## thiophene adsorbed on bare RuAl(110), coverage 1.00 per nm², intact
vdW-DF2 results
remark: the same calculation in r2SCAN+rVV10 missed its lab check; at best metastable, as a reacted form is lower in r2SCAN+rVV10
adsorption energy (negative if bound): -0.76 eV